First-principles data

Formula & System & Method & Remark & Reacting Si-Cl distance at the transition state [Å] & Reacting Ga-O distance at the transition state [Å] & Reacting Si-O distance at the transition state [Å] & Reacting Ga-Cl distance at the transition state [Å] \\
\hline
amorphous HfO2 with 6.7 OH/nm² & reaction O-[C3H9Si]* + GaCl3 → O-GaCl2* + [C3H9Si]Cl at a full inhibitor layer of (dimethylamino)trimethylsilane (bound by SiMe3(NMe2) + H* → SiC3H9* + C2H7N; 2.5 per nm²), less one molecule per cell,, 1.19 nm² periodic slab model & r2SCAN+rVV10 & one patch of a glass that a learned potential made & 2.43 & 1.85 & 2.09 & 2.25 \\